{"formula": "monoclinic CuMn2F6", "sg": "C2/m", "xc": "HSE06", "Eg^HSE06 [eV]": 2.35}
{"formula": "orthorhombic CaEu3Se4", "sg": "Cmmm", "xc": "HSE06", "Eg^HSE06 [eV]": 0.79}
{"formula": "trigonal FeNbI6", "sg": "P-31m", "xc": "HSE06", "Eg^HSE06 [eV]": 1.04}
{"formula": "rhombohedral Ba2MnFeO6", "sg": "R-3m", "xc": "HSE06", "Eg^HSE06 [eV]": 2.27}
{"formula": "rhombohedral NiF3", "sg": "R-3", "xc": "HSE06", "Eg^HSE06 [eV]": 2.45}
{"formula": "trigonal SrIrTcO6", "sg": "P-31c", "xc": "HSE06", "Eg^HSE06 [eV]": 0.31}
{"formula": "rhombohedral Ba3Ir2O9", "sg": "R-3m", "xc": "HSE06", "Eg^HSE06 [eV]": 1.97}
{"formula": "tetragonal SrLaVO4", "sg": "I4mm", "xc": "HSE06", "Eg^HSE06 [eV]": 1.98}
{"formula": "Na3Ni2CoO6", "sg": "C2/m", "xc": "HSE06", "Eg^HSE06 [eV]": 1.76}
{"formula": "orthorhombic Ge3VO8", "sg": "Cmmm", "xc": "HSE06", "Eg^HSE06 [eV]": 3.15}
{"formula": "cubic K2RuOsO6", "sg": "Fm-3m", "xc": "HSE06", "Eg^HSE06 [eV]": 0.50}
{"formula": "rhombohedral Sr2CrRuO6", "sg": "R-3", "xc": "HSE06", "Eg^HSE06 [eV]": 1.95}
{"formula": "LiVCl3", "sg": "R3c", "xc": "HSE06", "Eg^HSE06 [eV]": 3.96}
{"formula": "tetragonal V3O2F4", "sg": "P4_12_12", "xc": "HSE06", "Eg^HSE06 [eV]": 0.59}
{"formula": "hexagonal NiNbS2", "sg": "P6_3mc", "xc": "HSE06", "Eg^HSE06 [eV]": 0.00}
{"formula": "triclinic Li4Fe5MoO10", "sg": "P-1", "xc": "HSE06", "Eg^HSE06 [eV]": 1.13}